DFT results

## monoclinic Ag<sub>4</sub>SiGeS<sub>6</sub> (Cm, monoclinic)
DFT (LDA) results
calculated E<sub>g</sub> (direct): 1.105 eV

## triclinic C<sub>18</sub>H<sub>12</sub>Br<sub>4</sub> (P-1, triclinic)
HSE06+D3 results
calculated E<sub>g</sub> (direct): 2.200 eV

## monoclinic BaSrNb<sub>4</sub>O<sub>12</sub> (P2/m, monoclinic)
AM05 results
calculated E<sub>g</sub> (direct): 3.117 eV
experiment: Ba0.5Sr0.5Nb2O6 (alloy, P4bm): smallest direct gap = 4.4 eV (photoelectrolysis quantum efficiency)

## monoclinic CuAgSbO<sub>3</sub> (Pc, monoclinic)
evGW@r²SCAN results
calculated E<sub>g</sub> (direct): 2.444 eV

## triclinic MgLiCuSiSTe<sub>3</sub> (P1, triclinic)
LMBJ results
calculated E<sub>g</sub> (direct): 1.608 eV

## monoclinic RuO<sub>4</sub> (C2/c, monoclinic), biaxial ε<sub>∥</sub> = +2%, (001) plane
CAM-B3LYP results
calculated E<sub>g</sub> (direct): 6.967 eV

## cubic Kr (Fm-3m, cubic), under 4.5 GPa
B3LYP results
calculated E<sub>g</sub> (direct): 9.319 eV
experiment: Kr (solid, Fm-3m) at ambient pressure: band gap = 11.7 eV (20 K, optical absorption)

## tetragonal RbCl<sub>2</sub> (I4/mmm, tetragonal)
DFT-HSE06 results
calculated E<sub>g</sub> (direct): 4.250 eV
hole conductivity effective mass (directional harmonic mean): 1.679 m0

## monoclinic K<sub>6</sub>Fe<sub>2</sub>O<sub>5</sub> (Cm, monoclinic), [001] axis strained uniaxially by +0.8%
DFT-HSE06 results
calculated E<sub>g</sub> (direct): 2.857 eV
stress along the uniaxial loading direction (positive for tension): 0.262 GPa

## Na3AsS4 (Pmn21)
PBE0 results
calculated E<sub>g</sub> (direct): 4.229 eV

## tetragonal CSe<sub>2</sub> (P4<sub>2</sub>/mnm, tetragonal), under 1.5 GPa
B1WC results
calculated E<sub>g</sub> (direct): 2.847 eV

## trigonal Ba<sub>3</sub>SrTa<sub>2</sub>O<sub>9</sub> (P-3m1, trigonal)
DFT-HSE06 results
calculated E<sub>g</sub> (direct): 5.079 eV